DFT results

* MgPd5Ag4 (space group P4/mmm), (110) surface, 4.5 Å film: vdW-DF-C09 density of states within about 0.2 eV of the Fermi level 0.507 states/eV per atom
* Au5Cu (space group Cmmm): DFT (PBEsol) density of states within about 0.2 eV of the Fermi level 0.267 states/eV per atom